First-principles data

PBEsol+D3 run on Zn6S5Se (space group C2), neutral S vacancy (site 2 of 3), 36-atom cell, from the pure elements (remark: doubtful: it includes the strain energy of another functional's geometry) finished: formation enthalpy = 4.45 eV
HSE06 hybrid DFT run on tetragonal PtIrYSi2 (space group No. 129), neutral Pt on the Ir site (Pt_Ir), 40-atom cell, from the pure elements (remark: doubtful: it includes the strain energy of another functional's geometry) finished: formation enthalpy = 0.19 eV
r2SCAN meta-GGA run on monoclinic Sr4O3F2 (110) surface (space group No. 12), 10.2 Å film finished: calculated smallest direct gap = 2.498 eV
GGA-PBEsol run on tetragonal Zn2RuTi3 (110) surface (space group No. 123), 10.9 Å film finished: density of states within about 0.2 eV of the Fermi energy = 0.866 states/eV per atom
DFT-LDA run on triclinic Al4Ga4AsSb7 (space group No. 1) finished: calculated largest gap near EF = 0.249 eV, calculated highest occupied to lowest unoccupied eigenvalue gap = 0.249 eV
HSE06+D3(BJ) run on rhombohedral GeTiTe3 (space group No. 148), atomically thin sheet, 1 layer (remark: doubtful) finished: electron affinity = 4.66 eV
TM run on orthorhombic InAg3 (001) surface (space group No. 59), 5.1 Å film (remark: doubtful: it includes the strain energy of another functional's geometry) finished: γ_surf = 1.03 J/m^2
HISS run on rhombohedral LuLiS2 (space group No. 166) finished: elastic modulus C44 = 23.26 GPa, Hill-averaged Poisson ratio = 0.240, longitudinal acoustic velocity (polycrystalline average) = 4.394 km s⁻¹, vt (polycrystal) = 2.569 km s⁻¹, θD from the mean sound velocity = 315.7 K
DFT-LDA run on tetragonal TaSiTe (space group No. 129), atomically thin sheet, 2 layers finished: WF = 4.48 eV
SCAN+rVV10 run on low cristobalite (silica), (001) surface, 12.3 Å film (remark: doubtful: it includes the strain energy of another functional's geometry) finished: γ_surf = 2.23 J/m^2 [experiment: SiO2 (phase not stated): mean surface energy = 0.287 J/m² (surface free energy in vacuo)]
GGA-PBEsol run on hexagonal InCa3N3 (space group No. 176), neutral In vacancy (V_In), 28-atom cell finished: calculated highest occupied to lowest unoccupied eigenvalue gap = 0.000 eV
GGA-PBEsol run on Zn5In2Te8 (space group I-4m2) finished: electron effective mass = 0.11 m_e
HSEsol run on Zr3VS8 (space group R-3m), sheet, 2 layers finished: max. atomic spin moment ms = 1.046 μB
r2SCAN meta-GGA run on monoclinic ZnRuCa (space group No. 12), Hf incorporated on the Ca sublattice (Hf_Ca), 1 in 12 finished: density of states within about 0.4 eV of the Fermi energy = 0.622 states/eV per atom
r2SCAN meta-GGA run on monoclinic Al2CuTi (space group No. 8), Ta incorporated on the Ti sublattice (Ta_Ti), 1 in 9 finished: density of states within about 0.4 eV of the Fermi energy = 0.589 states/eV per atom
PET-OMat-S (machine-learned potential) run on rhombohedral Tl13Na3K8 (space group No. 166), Sr incorporated on the K sublattice (Sr_K) (12-fold site), 1 in 8 finished: substitution energy = -0.23 eV
r2SCAN meta-GGA run on zinc aluminate spinel, Sb incorporated on the Al sublattice (Sb_Al), 1 in 16 finished: calculated largest gap near EF = 2.539 eV, calculated highest occupied to lowest unoccupied eigenvalue gap = 2.539 eV
r2SCAN+rVV10 run on monoclinic V2NiSe4 (space group No. 12) finished: density of states within about 0.2 eV of the Fermi energy = 0.677 states/eV per atom
r2SCAN meta-GGA run on rhombohedral NbLaCa2O6 (space group No. 146), S incorporated on the O sublattice (S_O) (next to 2 Ca, 1 La and 1 Nb), 1 in 18 finished: substitution energy = 2.93 eV
GGA-PBEsol run on tetragonal InScY2N (space group No. 123) finished: density of states within about 0.4 eV of the Fermi energy = 0.467 states/eV per atom
HSE06 hybrid DFT run on Ga3In, (100) slab, about 8 Å thick ({110} on the underlying tetragonal axes), with Pd for the outermost Ga finished: calculated band gap = 0.00 eV
GGA-PBEsol run on tetragonal MnPt3La2Si4 (space group No. 115) finished: total magnetic moment per atom = 0.26 μ_B/atom
r2SCAN meta-GGA run on monoclinic Sn2VO6 (space group No. 12) finished: total magnetic moment per atom = 0.11 μ_B/atom
DSH run on monoclinic AlLaSe3 (space group No. 12), As incorporated on the Se sublattice (As_Se) (next to 2 Al), 1 in 18 (remark: doubtful) finished: calculated largest gap near EF = 1.307 eV